HISS predicts that N on O's site in amorphous InGaZnO4 (cooled at 270 K/ps) (at an O site originally bonded to Ga at 1.87 Å, Zn at 2.03 Å, Zn at 2.05 Å, In at 2.26 Å) (remark: a learned potential made the glass; not checked against measurements, and a related check on crystals missed; a single hole may be bound too weakly; one site in one model) has a transition level ε(+1/0) measured down from the CBM of 1.21 eV, a transition level ε(0/-1) measured down from the CBM of 2.04 eV, a transition level ε(+1/0) measured from the VBM of 2.21 eV and a transition level ε(0/-1) measured from the VBM of 1.38 eV.